KCs<sub>3</sub>H<sub>3</sub>Br (space group Pmmm, orthorhombic) was studied in PBEsol (remark: doubtful: the cell and its end members may not have kept one structure), where its energy of mixing from Cs4H3Br and K4H3Br in the Pmmm structure equals 21.39 meV/atom.